With DFT (r2SCAN), we obtain for the C-C pair (CSi–CSi) in 3C-SiC in F4̄3m (3C polytype, charge +1, Cs symmetry, atom: the defect's C with the longer distance to its nearest C, with 4 C as neighbours) a largest eigenvalue of the on-site force-constant matrix (all other atoms held fixed) of 26.5 eV/Å², an intermediate principal value of the onsite force-constant tensor Φii (all other atoms clamped) of 21.2 eV/Å² and a minimum principal value of the onsite force-constant tensor Φii (all other atoms clamped) of 17.3 eV/Å².

Calculations on the B-N pair (B_Ga–Nᵢ) in GaN (charge +2, Cs symmetry, atom: the defect's N, with 2 N and 1 B as neighbours) with DFT (r2SCAN) yield a largest eigenvalue of the on-site force-constant matrix (all other atoms held fixed) of 61.0 eV/Å², an intermediate principal value of the onsite force-constant tensor Φii (all other atoms clamped) of 29.4 eV/Å² and a minimum principal value of the onsite force-constant tensor Φii (all other atoms clamped) of 9.87 eV/Å².

Calculations on Hf on La's site next to N on O's site in hexagonal La2O3 in P-3m1 (charge 0, at a 4-fold site of O, C3v symmetry, atom: the defect's N, with 1 Hf, 3 La and 3 O as neighbours) with DFT (r2SCAN) yield a largest eigenvalue of the on-site force-constant matrix (all other atoms held fixed) of 24.4 eV/Å², an intermediate principal value of the onsite force-constant tensor Φii (all other atoms clamped) of 12.1 eV/Å² and a minimum principal value of the onsite force-constant tensor Φii (all other atoms clamped) of 12.1 eV/Å².

With DFT (r2SCAN), we obtain for the Ga-Si pair (GaIn–SiIn) in c-In₂O₃ (charge +1, C1 symmetry, atom: the defect's Si, with 4 O as neighbours) a largest eigenvalue of the on-site force-constant matrix (all other atoms held fixed) of 34.7 eV/Å², an intermediate principal value of the onsite force-constant tensor Φii (all other atoms clamped) of 32.4 eV/Å² and a minimum principal value of the onsite force-constant tensor Φii (all other atoms clamped) of 28.1 eV/Å².